According to HSE06, I substituting for Te in Ge4S2SeTe (Cc) (1 in 4) has a calculated largest E_g near the Fermi energy of 0.951 eV and a calculated ε(lowest unoccupied) − ε(highest occupied) of 0.000 eV.